Simulation summary

When PtSr2H4 in No. 139 (+2% (001) biaxial strain) is calculated with SevenNet-l3i5 (machine-learned potential), the energy relative to the unstrained structure is 3.106 meV atom⁻¹ and the ⟨σ∥⟩ (tension positive) is 1.597 GPa.

When SnHgLi2SeTe3 in No. 8 (uniaxial strain ∥ [010]: +0.8%) is calculated with PET-OMat-S (machine-learned potential), the energy relative to the unstrained structure is 0.240 meV atom⁻¹ and the σ (uniaxial, tension positive) is 0.292 GPa.

When ordered ZnSn0.5Ge0.5P2 in No. 82 (strained +3.6% in shear between [100] and [001]) is calculated with PET-OMat-S+D3(BJ) (machine-learned potential), the energy relative to the unstrained structure is 5.202 meV atom⁻¹ and the tangential stress is 2.177 GPa.

When kesterite SnZnAg2Te4 (+0.75% (001) biaxial strain) is calculated with PET-OMat-S (machine-learned potential), the energy relative to the unstrained structure is 0.491 meV atom⁻¹ and the ⟨σ∥⟩ (tension positive) is 0.306 GPa.

We ran rVV10 on InAlPAs in Pmm2 (+3% biaxial strain in the (001) plane, other dimensions held) and found that its energy relative to the unstrained structure is 18.36 meV atom⁻¹ and its ⟨σ∥⟩ (tension positive) is 3.703 GPa.

When ordered PbCdS1.5Se0.5 in No. 166 (strained +3.6% in shear between [1-100] and [0001]) is calculated with PBEsol, the energy relative to the unstrained structure is 3.388 meV atom⁻¹ and the tangential stress is 1.299 GPa.

We ran PET-OMat-S (machine-learned potential) on NiV5 in No. 10 (+1% (001) biaxial strain) and found that its energy relative to the unstrained structure is 1.842 meV atom⁻¹ and its ⟨σ∥⟩ (tension positive) is 2.278 GPa.

When Li2O in No. 225 (uniaxial strain ∥ [001]: +3%) is calculated with PBEsol+D3(BJ), the energy relative to the unstrained structure is 4.575 meV atom⁻¹ and the σ (uniaxial, tension positive) is 6.201 GPa.

We ran Hartree-Fock on In4AsPSb2 in I-4 (+2% uniaxial strain along [001]) and found that its energy relative to the unstrained structure is 2.814 meV atom⁻¹ and its σ (uniaxial, tension positive) is 1.512 GPa.

We ran r2SCAN on ordered Ga0.25Al0.75N in No. 115 (-1.2% (001) biaxial strain) and found that its energy relative to the unstrained structure is 3.028 meV atom⁻¹ and its ⟨σ∥⟩ (tension positive) is -3.677 GPa.

We ran BEEF-vdW on ordered Sc0.5In0.25Al0.25N in No. 12 (uniaxial strain ∥ [100]: -2.4%) and found that its energy relative to the unstrained structure is 7.141 meV atom⁻¹ and its σ (uniaxial, tension positive) is -8.371 GPa.

We ran MEAM (force field) on MoPt2 in Immm (-0.8% biaxial strain in the (100) plane) and found that its energy relative to the unstrained structure is 2.737 meV atom⁻¹ and its ⟨σ∥⟩ (tension positive) is -3.833 GPa.

When CuAuRb2Se2 in No. 12 (uniaxial strain ∥ [100]: -1%) is calculated with r2SCAN, the energy relative to the unstrained structure is 0.318 meV atom⁻¹ and the σ (uniaxial, tension positive) is -0.296 GPa.

We ran r²SCAN+D3(BJ)-ATM on HfHgCl6 in No. 148 (uniaxial strain ∥ [0001]: +4.5%) and found that its energy relative to the unstrained structure is 6.204 meV atom⁻¹ and its σ (uniaxial, tension positive) is 1.764 GPa.

We ran PET-MAD-S 1.6 (machine-learned potential) on Hf2NaN3 in No. 164 (+1% (0001) biaxial strain, out-of-plane dimension fixed) and found that its energy relative to the unstrained structure is 3.788 meV atom⁻¹ and its ⟨σ∥⟩ (tension positive) is 4.809 GPa.

We ran r2SCAN on AgPdLu2 in No. 123 ([110] axis strained by +1.5%, remaining dimensions unchanged) and found that its energy relative to the unstrained structure is 2.128 meV atom⁻¹ and its σ (uniaxial, tension positive) is 2.132 GPa.

When ordered MoS0.5SeTe0.5 in No. 160 (-2.4% (0001) biaxial strain) is calculated with rVV10, the energy relative to the unstrained structure is 15.54 meV atom⁻¹ and the ⟨σ∥⟩ (tension positive) is -4.963 GPa.

When Sb3AlNAs3 in No. 8 (-1.5% (001) biaxial strain) is calculated with PBEsol, the energy relative to the unstrained structure is 2.715 meV atom⁻¹ and the ⟨σ∥⟩ (tension positive) is -1.190 GPa.

We ran LDA on γ-InSe in R3m (+2.25% shear strain between [1-100] and [11-20]) and found that its energy relative to the unstrained structure is 1.045 meV atom⁻¹ and its tangential stress is 0.529 GPa.

We ran rigid-ion Morse (force field) on Al2CaO4 in No. 11 (uniaxial strain ∥ [100]: +2.4%) and found that its energy relative to the unstrained structure is 5.737 meV atom⁻¹ and its σ (uniaxial, tension positive) is 7.361 GPa.

When stannite Cu2CdSnSe4 in I-42m (+4.5% uniaxial strain along [001]) is calculated with r2SCAN, the energy relative to the unstrained structure is 5.856 meV atom⁻¹ and the σ (uniaxial, tension positive) is 1.801 GPa.

When Ga6InP7 in No. 160 (+2% (0001) biaxial strain, out-of-plane dimension fixed) is calculated with MACE-MPA-0 (machine-learned potential), the energy relative to the unstrained structure is 9.560 meV atom⁻¹ and the ⟨σ∥⟩ (tension positive) is 3.378 GPa.

We ran PBEsol on CaKBr3 in No. 63 (-2.25% (001) biaxial strain, out-of-plane dimension fixed) and found that its energy relative to the unstrained structure is 4.739 meV atom⁻¹ and its ⟨σ∥⟩ (tension positive) is -1.144 GPa.

We ran BEEF-vdW on ordered MgS0.2Se0.8 in No. 139 (-1.5% (001) biaxial strain) and found that its energy relative to the unstrained structure is 4.022 meV atom⁻¹ and its ⟨σ∥⟩ (tension positive) is -2.158 GPa.

We ran PBEsol on KTlSeS in Ima2 (+0.75% uniaxial strain along [010]) and found that its energy relative to the unstrained structure is 0.167 meV atom⁻¹ and its σ (uniaxial, tension positive) is 0.259 GPa.

We ran r2SCAN on rhombohedral KNbO3 in R3m (+1.5% uniaxial strain along [1-100], other dimensions held) and found that its energy relative to the unstrained structure is 2.032 meV atom⁻¹ and its σ (uniaxial, tension positive) is 3.270 GPa.

We ran CHGNet 0.3.0 (machine-learned potential) on monoclinic Cu2SiS3 in No. 9 (-1.5% (001) biaxial strain) and found that its energy relative to the unstrained structure is 1.818 meV atom⁻¹ and its ⟨σ∥⟩ (tension positive) is -1.112 GPa.

When AlN in F-43m (+4.5% uniaxial strain along [001], other dimensions held) is calculated with PBEsol, the energy relative to the unstrained structure is 18.63 meV atom⁻¹ and the σ (uniaxial, tension positive) is 12.69 GPa.

When TeP2O6F2 in No. 147 (+1% (0001) biaxial strain, out-of-plane dimension fixed) is calculated with rVV10, the energy relative to the unstrained structure is 0.580 meV atom⁻¹ and the ⟨σ∥⟩ (tension positive) is 0.625 GPa.

We ran r²SCAN+D3(BJ) on Se2S in C2 (+0.5% biaxial strain in the (010) plane) (remark: doubtful: it relaxed to a cell whose proportions differ from the given one's by over 8%) and found that its energy relative to the unstrained structure is 0.248 meV atom⁻¹ and its ⟨σ∥⟩ (tension positive) is 0.297 GPa.

When ordered Cd0.6Zn0.4S0.8Se0.2 in No. 160 ([11-20] axis strained by -1.5%, remaining dimensions unchanged) is calculated with Stillinger-Weber (force field), the energy relative to the unstrained structure is 2.177 meV atom⁻¹ and the σ (uniaxial, tension positive) is -1.976 GPa.

When Al4MgSr in No. 191 (uniaxial strain ∥ [11-20]: -1%) is calculated with PET-MAD-S 1.6 (machine-learned potential), the energy relative to the unstrained structure is 0.538 meV atom⁻¹ and the σ (uniaxial, tension positive) is -0.766 GPa.